formula	case	theory	result
transition state for the gas-phase protolysis reaction GeH<sub>4</sub> + CH<sub>3</sub>SH → GeH<sub>3</sub>SCH<sub>3</sub> + H<sub>2</sub>	S = 0 pathway	ωB97X-D3(BJ)	length of the breaking Ge–H bond 1.87 angstrom; MBO of the breaking Ge–H bond 0.44; length of the breaking H–S bond 1.61 angstrom; MBO of the breaking H–S bond 0.48; interatomic distance R(Ge-S) of the incipient bond 2.55 angstrom; Mayer's bond order for the nascent germanium-sulfur bond 0.59
gas-phase ligand exchange GeH4 + Al(N(CH3)2)3 → GeH3N(CH3)2 + AlH(N(CH3)2)2	-	ωB97X-D3(BJ)	d(Ge-H) for the reacting bond of reactant 1 1.53 angstrom; MBO of the reacting Ge–H bond in reactant 1 0.96; Ge partial charge in the first reactant (Hirshfeld scheme) 0.24 e; d(Al–N) of the reacting bond in the second reactant 1.78 angstrom; Al–N Mayer bond order in the second reactant (reacting bond) 1.11; aluminum partial charge in reactant 2 (Hirshfeld scheme) 0.58 e